First-principles data

We ran scalar-relativistic ωB97M-V on an isolated pair of neutral He and In atoms (lowest electronic state found, relative to the separate atoms) (remark: not checked against measurements) and found that its interaction energy at a separation of 0.3 Å is 863.1 eV, its interaction energy at a separation of 0.35 Å is 594.9 eV, its interaction energy at a separation of 0.4 Å is 419.9 eV, its interaction energy at a separation of 0.45 Å is 304.0 eV, its interaction energy at a separation of 0.5 Å is 225.8 eV and its interaction energy at a separation of 0.6 Å is 133.2 eV.
When an isolated neutral Cd–Lu atom pair (most stable electronic state found, E = 0 for the dissociated atoms) is calculated with scalar-relativistic r2SCAN (remark: not checked against measurements), the interaction energy at a separation of 1.5 Å is 30.70 eV, the interaction energy at a separation of 1.6 Å is 20.97 eV, the interaction energy at a separation of 1.8 Å is 10.05 eV, the interaction energy at a separation of 2 Å is 4.902 eV, the interaction energy at a separation of 2.2 Å is 2.266 eV and the interaction energy at a separation of 2.4 Å is 0.829 eV.
We ran scalar-relativistic LDA on an isolated neutral Ar–Ti atom pair (most stable electronic state found, E = 0 for the dissociated atoms) (remark: not checked against measurements) and found that its interaction energy at a separation of 0.2 Å is 7667.5 eV, its interaction energy at a separation of 0.25 Å is 4919.0 eV, its interaction energy at a separation of 0.3 Å is 3241.4 eV, its interaction energy at a separation of 0.35 Å is 2216.1 eV, its interaction energy at a separation of 0.4 Å is 1571.6 eV and its interaction energy at a separation of 0.45 Å is 1142.9 eV.
We ran scalar-relativistic Hartree-Fock on an isolated neutral Li–Br atom pair (most stable electronic state found, E = 0 for the dissociated atoms) (remark: not checked against measurements) and found that its interaction energy at a separation of 0.8 Å is 60.34 eV, its interaction energy at a separation of 0.9 Å is 41.12 eV, its interaction energy at a separation of 1 Å is 28.58 eV, its interaction energy at a separation of 1.1 Å is 19.48 eV, its interaction energy at a separation of 1.2 Å is 12.67 eV and its interaction energy at a separation of 1.3 Å is 7.646 eV.
We ran scalar-relativistic r2SCAN on an isolated neutral Kr–Tl atom pair (most stable electronic state found, E = 0 for the dissociated atoms) (remark: not checked against measurements; lacks spin-orbit coupling, which matters here) and found that its interaction energy at a separation of 3 Å is 0.118 eV, its interaction energy at a separation of 3.25 Å is 0.005 eV and its interaction energy at a separation of 3.5 Å is -0.031 eV.
We ran scalar-relativistic PBE0 on an isolated neutral Mg–Ti atom pair (most stable electronic state found, E = 0 for the dissociated atoms) (remark: not checked against measurements) and found that its interaction energy at a separation of 1.6 Å is 7.424 eV, its interaction energy at a separation of 1.8 Å is 3.947 eV, its interaction energy at a separation of 2 Å is 2.000 eV, its interaction energy at a separation of 2.2 Å is 0.795 eV, its interaction energy at a separation of 2.4 Å is 0.116 eV and its interaction energy at a separation of 2.6 Å is -0.223 eV.
When an isolated neutral Li–Cd atom pair (most stable electronic state found, E = 0 for the dissociated atoms) is calculated with scalar-relativistic CCSD(T) (remark: not checked against measurements), the interaction energy at a separation of 0.1 Å is 9664.7 eV, the interaction energy at a separation of 0.125 Å is 6658.6 eV, the interaction energy at a separation of 0.15 Å is 4836.9 eV, the interaction energy at a separation of 0.2 Å is 2866.4 eV, the interaction energy at a separation of 0.25 Å is 1854.7 eV and the interaction energy at a separation of 0.3 Å is 1239.6 eV.
We ran scalar-relativistic Hartree-Fock on an isolated pair of neutral Cr and Zn atoms (lowest electronic state found, relative to the separate atoms) (remark: not checked against measurements) and found that its interaction energy at a separation of 0.6 Å is 625.5 eV, its interaction energy at a separation of 0.7 Å is 360.2 eV, its interaction energy at a separation of 0.8 Å is 222.0 eV, its interaction energy at a separation of 0.9 Å is 142.6 eV, its interaction energy at a separation of 1 Å is 94.07 eV and its interaction energy at a separation of 1.1 Å is 61.81 eV.
When an isolated neutral Cl–Pt atom pair (most stable electronic state found, E = 0 for the dissociated atoms) is calculated with scalar-relativistic r2SCAN (remark: not checked against measurements; lacks spin-orbit coupling, which matters here), the interaction energy at a separation of 1 Å is 132.6 eV, the interaction energy at a separation of 1.1 Å is 81.33 eV, the interaction energy at a separation of 1.2 Å is 49.78 eV, the interaction energy at a separation of 1.3 Å is 29.84 eV, the interaction energy at a separation of 1.4 Å is 17.02 eV and the interaction energy at a separation of 1.5 Å is 8.744 eV.
When an isolated pair of neutral N and Ga atoms (lowest electronic state found, relative to the separate atoms) is calculated with scalar-relativistic LDA (remark: not checked against measurements), the interaction energy at a separation of 0.4 Å is 855.9 eV, the interaction energy at a separation of 0.45 Å is 599.2 eV, the interaction energy at a separation of 0.5 Å is 427.4 eV, the interaction energy at a separation of 0.6 Å is 230.4 eV, the interaction energy at a separation of 0.7 Å is 132.2 eV and the interaction energy at a separation of 0.8 Å is 78.62 eV.
When an isolated pair of neutral Mn and W atoms (lowest electronic state found, relative to the separate atoms) is calculated with scalar-relativistic CCSD(T) (remark: not checked against measurements; lacks spin-orbit coupling, which matters here), the interaction energy at a separation of 1 Å is 121.7 eV, the interaction energy at a separation of 1.1 Å is 70.09 eV, the interaction energy at a separation of 1.2 Å is 39.55 eV, the interaction energy at a separation of 1.3 Å is 21.39 eV, the interaction energy at a separation of 1.4 Å is 11.10 eV and the interaction energy at a separation of 1.6 Å is 2.592 eV.
We ran scalar-relativistic LDA on an isolated neutral B–Cu atom pair (most stable electronic state found, E = 0 for the dissociated atoms) (remark: not checked against measurements) and found that its interaction energy at a separation of 0.35 Å is 813.9 eV, its interaction energy at a separation of 0.4 Å is 583.8 eV, its interaction energy at a separation of 0.45 Å is 426.1 eV, its interaction energy at a separation of 0.5 Å is 312.1 eV, its interaction energy at a separation of 0.6 Å is 167.3 eV and its interaction energy at a separation of 0.7 Å is 91.12 eV.